{"formula": "BaSrPt2Sb6", "sg": "Amm2", "xc": "PBEsol", "remark": "doubtful: it includes the strain energy of another functional's geometry", "alloy formation enthalpy from the I4mm parent compounds BaPtSb3 and SrPtSb3 [meV/atom]": 1.532}